cubic rubidium lead trichloride, 2 GPa by DFT-r2SCAN -> average electron effective mass 0.25 m0
SnZrO4 (C2), ε_biax = +1.5% in the (001) plane by DFT (LDA) -> average electron effective mass 0.73 m0
CaLiP (P-62m) by DFT-PBEsol -> average electron effective mass 0.35 m0
pyrite-type zinc diselenide, uniaxial strain ε = -2% along [110] by DFT-PBEsol (remark: doubtful: the k-points may have missed a band edge, or a crossing of bands) -> average electron effective mass 0.40 m0
GaIn3Se3S (P3m1) by vdW-DF-cx -> average electron effective mass 0.07 m0
ZrO2 (Pca21), -1% biaxial strain in the (001) plane by DFT-PBEsol (remark: doubtful) -> average electron effective mass 1.20 m0
arsenic(III) iodide (AsI3) (R-3) by rev-vdW-DF2 -> average electron effective mass 0.46 m0
Ti3HfO8 (P2), ε_biax = +1% in the (001) plane by DFT-PBE (remark: doubtful) -> average electron effective mass 3.60 m0
MgSrS2 (P4/mmm), at the lattice parameters of SrMgSe2 by AM05 -> average electron effective mass 0.17 m0
double perovskite Cs2AgSbBr6 (Fm-3m) by DFT (LDA) -> average electron effective mass 0.26 m0
GeSi7 (Amm2), +1% biaxial strain in the (100) plane, other dimensions held by GFN1-xTB (tight binding) (remark: doubtful: the gap is so narrow that the bands may be inverted) -> average electron effective mass 0.29 m0
Al2GaN3 (P3m1), ε_biax = +0.75% in the (10-10) plane by DFT-PBE -> average electron effective mass 0.24 m0
SnGeSi2O8 (Pmmm) by DFT-r2SCAN -> average electron effective mass 0.32 m0
Zn2CdMgO4 (R3m) by PBE+D3 -> average electron effective mass 0.17 m0
WPbO5 (Pm) by DFT-PBEsol -> average electron effective mass 0.43 m0
ScLaBr4Cl2 (Pm), uniaxial strain ε = +1.5% along [001] by DFT-r2SCAN -> average electron effective mass 1.98 m0